Na₂MnO₃ [C2/m] | r²SCAN+rVV10 | G-modulus: 80 GPa | Young modulus: 197 GPa